{"compound": "interstitial-type O defect near the boundary of non-crystalline Al2O3 on non-crystalline InGa3Zn2O8", "system": "depth of 0.2 Å in amorphous InGa3Zn2O8 from interface 1, 1 O neighbor(s) in charge state +2, 2 Ga and 2 Zn neighbor(s) in charge state -2", "method": "HISS", "remark": "one site in one model; includes a wider rearrangement of the stack; the defect moves or rebonds away from this site; its depth differs with its charge; the same calculation in HSE06 missed its lab check", "effective correlation energy U (charge 0) [eV]": 0.75}
{"compound": "interstitial-type O defect near the boundary of non-crystalline HfO2 on non-crystalline Al2O3", "system": "in amorphous Al2O3, 1.7 Å away from interface 1, relaxed coordination 2 × Al + 1 × Hf in charge state +2 and 3 × Al in charge state -2", "method": "HSE06 hybrid DFT", "remark": "one site in one model; the defect moves or rebonds away from this site; its depth differs with its charge; this method missed its lab check", "effective correlation energy U (charge +1) [eV]": 0.18, "effective correlation energy U (charge 0) [eV]": 1.40}
{"compound": "C_Si near the interface of 4H-SiC(11-20) capped with nitrided SiO2", "system": "in 4H-SiC at 2.3 Å from interface 1, a (3C, 1N)-coordinated site", "method": "TASK", "remark": "one site in one model; the same calculation in HSE06 missed its lab check", "effective correlation energy U (charge 0) [eV]": 3.35, "effective correlation energy U (charge -1) [eV]": 0.22}
{"compound": "O interstitial in amorphous InGaZnO4 (cooling rate 270 K/ps)", "system": "at a site where it rests at charge 0 as a peroxide ion, with O bonded to Zn at 2.01 Å, Zn at 2.05 Å, In at 2.34 Å, and O bonded to Zn at 2.06 Å, Ga at 2.14 Å", "method": "HISS", "remark": "a learned potential made the glass; not checked against measurements, and a related check on crystals missed; a single hole may be bound too weakly; one site in one model; includes a lasting rearrangement of the glass; a lower form of another sort isn't counted", "effective correlation energy U [eV]": -0.81}
{"compound": "O vacancy near the interface of amorphous Al2O3 on monolayer WSe2", "system": "z = 4.3 Å into a-Al2O3 (z = 0 at interface 2), bonding neighbors: 3 Al", "method": "HISS", "remark": "one site in one model; includes a wider rearrangement of the stack; the defect moves or rebonds away from this site; not converged with the cell's size; a lower structure may be missing; the same calculation in HSE06 missed its lab check", "effective correlation energy U (charge +1) [eV]": -1.89}
{"compound": "O-site N near the a-SiO2/a-InGaZnO4 interface", "system": "mixed Ga/In/Zn coordination (1/1/2), 3.0 Å inside a-InGaZnO4 from interface 1", "method": "HISS", "remark": "one site in one model; includes a wider rearrangement of the stack; not converged with the cell's size; an unsure charge correction; its depth differs with its charge; the same calculation in HSE06 missed its lab check", "effective correlation energy U (charge +4) [eV]": -0.32, "effective correlation energy U (charge +3) [eV]": -0.24, "effective correlation energy U (charge +2) [eV]": -1.42}
{"compound": "Si vacancy defect near the (001) Si/Si4O5N2 interface", "system": "1.0 Å into the Si from interface 1, at a site bonded to 1 O + 3 Si", "method": "HSE06 hybrid DFT", "remark": "one site in one model; its rebonding leaves an atom further out short of a bond; this method missed its lab check", "effective correlation energy U (charge +1) [eV]": 0.59}
{"compound": "Hf-site Zn near the a-HfO2/a-In3GaZn2O8 interface", "system": "z = 1.7 Å into a-HfO2 (z = 0 at interface 2), bonding neighbors: 6 O", "method": "HSE06 hybrid DFT", "remark": "one site in one model; involves a charge at which the stack's own anions bond to each other; this method missed its lab check", "effective correlation energy U (charge 0) [eV]": 1.14}
{"compound": "V_As defect in the interface region of HfO2 on GaAs(110)", "system": "distance into GaAs from interface 1 of 3.1 Å, interface 1 being the upper (110) face of GaAs against HfO2, neighbours 4 Ga", "method": "HISS", "remark": "one site in one model; the defect moves or rebonds away from this site; the same calculation in HSE06 missed its lab check", "effective correlation energy U (charge 0) [eV]": -0.31, "effective correlation energy U (charge -1) [eV]": 0.92}
{"compound": "O_i near the SiO2/Si(001) interface, biaxially stretched by 1.5%", "system": "interface 2, 5.1 Å into a-SiO2, charge 0: bonded to 1 O + 1 Si, charge -2: bonded to 2 Si", "method": "HISS", "remark": "one site in one model; the defect moves or rebonds away from this site; not converged with the cell's size; its depth differs with its charge; the same calculation in HSE06 missed its lab check", "effective correlation energy U (charge -1) [eV]": 0.98}
{"compound": "interstitial hydrogen close to the interface of m-ZrO2(001) with amorphous SiO2", "system": "depth of 0.1 Å in amorphous SiO2 from interface 1, 1 O neighbor(s) in charge state +1, 1 Si and 1 Zr neighbor(s) in charge state -1", "method": "TASK", "remark": "one site in one model; the H stays a proton, with its electrons on the stack's own atoms; a charge may be bound only by the small cell; the same calculation in HSE06 missed its lab check", "effective correlation energy U (charge 0) [eV]": -1.88}
{"compound": "O monovacancy close to the am-SiO2/beta-Ga2O3(-201) heterointerface", "system": "β-Ga2O3 side of interface 2, 3.8 Å deep, site bound to 3 Ga atoms", "method": "TASK", "remark": "one site in one model; the same calculation in HSE06 missed its lab check", "effective correlation energy U (charge +1) [eV]": -0.77}
{"compound": "interstitial-type O defect near the boundary of non-crystalline HfO2 on non-crystalline In2O3", "system": "in amorphous In2O3, 6.8 Å away from interface 1, relaxed coordination 1 × In + 2 × O in charge state +2 and 4 × In in charge state -2", "method": "r2SCAN meta-GGA", "remark": "one site in one model; the defect moves or rebonds away from this site; its depth differs with its charge; the same calculation in HSE06 missed its lab check", "effective correlation energy U (charge +1) [eV]": -0.41}
{"compound": "interstitial-type H defect near the boundary of non-crystalline La2O3 on non-crystalline SiO2", "system": "in amorphous La2O3, 2.8 Å away from interface 1, relaxed coordination 1 × La + 1 × O in charge state +1 and 4 × La in charge state -1", "method": "HISS", "remark": "one site in one model; the H stays a proton, with its electrons on the stack's own atoms; not converged with the cell's size; its depth differs with its charge; the same calculation in HSE06 missed its lab check", "effective correlation energy U (charge 0) [eV]": -1.81}
{"compound": "near-interface Ga vacancy, SiO2 on the polar faces of GaN", "system": "1.2 Å inside GaN from its N-polar (000-1) interface with SiO2 (interface 2), bonded to 4 N", "method": "HISS", "remark": "one site in one model; includes a wider rearrangement of the stack; not converged with the cell's size; the same calculation in HSE06 missed its lab check", "effective correlation energy U (charge +3) [eV]": 1.43, "effective correlation energy U (charge +2) [eV]": 0.75, "effective correlation energy U (charge +1) [eV]": -0.17}
{"compound": "an As vacancy near the interface of pseudomorphic In0.5Ga0.5As on InP(001)", "system": "0.8 Å into the In0.5Ga0.5As from interface 1, at a site bonded to 1 Ga + 3 In", "method": "r2SCAN meta-GGA", "remark": "one site in one model; not converged with the cell's size; the same calculation in HSE06 missed its lab check", "effective correlation energy U (charge -1) [eV]": 0.50, "effective correlation energy U (charge -2) [eV]": 0.12}
{"compound": "Si vacancy defect near the (001) Si/Al2O3 interface", "system": "1.8 Å into the Si from interface 2, the lower (001) face of Si against Al2O3, at a site bonded to 4 Si", "method": "r2SCAN meta-GGA", "remark": "one site in one model; the defect moves or rebonds away from this site; includes a wider rearrangement of the stack; not converged with the cell's size; the same calculation in HSE06 missed its lab check", "effective correlation energy U (charge +1) [eV]": -1.28}
{"compound": "interstitial-type O defect near the boundary of non-crystalline HfO2 on non-crystalline SiO2", "system": "1.3 Å past interface 1 into the amorphous HfO2, for q = +1 bound to 3 Hf, for q = -2 bound to 1 Hf + 1 Si", "method": "TASK", "remark": "one site in one model; includes a wider rearrangement of the stack; the defect moves or rebonds away from this site; not converged with the cell's size; its depth differs with its charge; the same calculation in HSE06 missed its lab check", "effective correlation energy U (charge 0) [eV]": 1.36, "effective correlation energy U (charge -1) [eV]": -0.56}
{"compound": "interstitial-type O defect near the boundary of non-crystalline HfO2 on non-crystalline InGaZnO4", "system": "depth 0.0 Å in amorphous HfO2 measured from interface 1, 2 O bonds in the +2 charge state, 1 Ga + 1 Hf + 1 Zn bonds in the -2 charge state", "method": "TASK", "remark": "one site in one model; includes a wider rearrangement of the stack; the defect moves or rebonds away from this site; its depth differs with its charge; the same calculation in HSE06 missed its lab check", "effective correlation energy U (charge +1) [eV]": 0.94}
{"compound": "interstitial O near the HfO2/Si(001) interface", "system": "0.9 Å into the amorphous HfO2 from interface 2, the lower (001) face of Si against HfO2, bonded to 1 Hf + 1 Si at charge 0, bonded to 1 Hf + 1 Si at charge -2", "method": "r2SCAN meta-GGA", "remark": "one site in one model; its rebonding leaves an atom further out short of a bond; the defect moves or rebonds away from this site; the same calculation in HSE06 missed its lab check", "effective correlation energy U (charge -1) [eV]": -3.00}